formula & space group & case & method & remark & surface formation energy [J/m^2] \\
\hline
RbLiHgF$_{6}$ & P312 & (11$\bar{2}$0)-oriented surface, film thickness 10.8 Å & GGA-PBEsol & doubtful: the reference from which the result counts may be unsound & 0.12 \\
Sc$_{2}$S$_{3}$ & C2/c & (010)-oriented surface, film thickness 16.3 Å & HSE06 hybrid DFT & - & 0.46 \\
IrCo$_{2}$Ni & P$\bar{6}$m2 & (11$\bar{2}$0)-oriented surface, film thickness 3.9 Å & GGA-PBEsol & - & 2.89 \\
Mg2ZrTi & P4mm & (110) surface, 8.4 Å film & r2SCAN meta-GGA & - & 1.36 \\
Li$_{3}$Ba$_{2}$NbN$_{4}$ & C2/c & (001)-oriented surface, film thickness 9.6 Å & GGA-PBEsol & - & 0.90 \\
Ti$_{3}$Cu$_{4}$Si$_{2}$ & P$\bar{6}$2m & (10$\bar{1}$0)-oriented surface, film thickness 15.7 Å & vdW-DF3-opt2 & doubtful: it includes the strain energy of another functional's geometry & 2.45 \\
V2Al3 & P4132 & (001) surface, 8.3 Å film & r2SCAN+D3(BJ)-ATM & - & 2.04 \\
MAX-phase V$_{2}$GaC & - & (11$\bar{2}$0)-oriented surface, film thickness 7.3 Å & GAM & doubtful: it includes the strain energy of another functional's geometry & 2.82 \\
CaHgSn & P6$_{3}$mc & (10$\bar{1}$0)-oriented surface, film thickness 16.6 Å & BEEF-vdW & doubtful: it includes the strain energy of another functional's geometry & 0.73 \\
MgZn$_{5}$Se$_{4}$Te$_{2}$ & P31m & (10$\bar{1}$0)-oriented surface, film thickness 6.2 Å & HSE06 hybrid DFT & - & 0.28 \\
Rb$_{5}$Cl$_{4}$I & C2/m & (100)-oriented surface, film thickness 20.5 Å & DFT-LDA & doubtful: it includes the strain energy of another functional's geometry & 0.27 \\
CaSnO3 & Cmcm & (110) surface, 6.0 Å film & PET-OMAD-S (machine-learned potential) & - & 1.30 \\
Sc$_{2}$PtSn & P2$_{1}$/m & (010)-oriented surface, film thickness 6.6 Å & r2SCAN+SOC & doubtful: it includes the strain energy of another functional's geometry & 1.40 \\
MnFe$_{3}$Co & Imm2 & (010)-oriented surface, film thickness 7.0 Å & GGA-PBEsol & doubtful & 3.44 \\
CuTa2O6 & P-1 & (100) surface, 14.6 Å film & GGA-PBEsol & not the ground state & 0.86 \\
SnGe4S4Te & R3m & (11-20) surface, 5.8 Å film & r2SCAN meta-GGA & doubtful: it includes the strain energy of another functional's geometry & 0.25 \\